Calculated properties

[DFT (r2SCAN)] TiTaO4 (titanium tantalum oxide) (Cmmm, no. 65), (010)-oriented surface: work function φ = 4.05 eV
[DFT (r2SCAN)] ReAl2 (I4/mmm), (001) surface: work function φ = 3.42 eV
[DFT (r2SCAN)] Y3ZrN4 (Cmmm), (201) surface: work function φ = 1.83 eV
[DFT-PBEsol] LaCuSnTe (lanthanum copper tin telluride) (P4/nmm, no. 129), (101)-oriented surface: work function φ = 3.85 eV
[r2SCAN+rVV10] Sn4S5 (tin sulfide) (I4/m, no. 87), (301)-oriented surface: work function φ = 4.64 eV
[DFT (r2SCAN)] TiTaRe2 intermetallic (Fm-3m, no. 225), (211)-oriented surface: work function φ = 4.10 eV
[DFT (r2SCAN)] ScHf2N3 (scandium hafnium nitride) (P63mc, no. 186), (10-10)-oriented surface: work function φ = 3.08 eV
[DFT (r2SCAN)] Heusler AgAuZn2, (110)-oriented surface: work function φ = 4.72 eV